Simulation summary

MoNi2O6 (P42/mnm, no. 136) by DFT-r2SCAN => largest spin moment on one atom 1.040 μB
VLiCsO3 (Cmcm, no. 63) by PBE+U => largest spin moment on one atom 1.050 μB
Mn3TeO6 (R-3, no. 148), +2% biaxial strain in the (0001) plane, other dimensions held by DFT-PBE (remark: not the ground state) => largest spin moment on one atom 4.469 μB, energy relative to the unstrained cell 7.242 meV/atom, mean in-plane stress, positive in tension 4.814 GPa
AlGdO3 (R-3c, no. 167) by DFT-HSE06 => largest spin moment on one atom 6.851 μB; vs experiment: AlGdO3 (Pnma): ordered moment = 6.1 μB (for Gd, below 0.83 of the Néel temperature, neutron diffraction)